Computed values

At the PBEsol on r²SCAN geometries level, Co migration by the interstitial mechanism in WSi2 (space group I4/mmm) (remark: not checked against measurements; may not be converged with the cell's size) shows a solution energy at the highest saddle (against bulk Co) of 5.83 eV.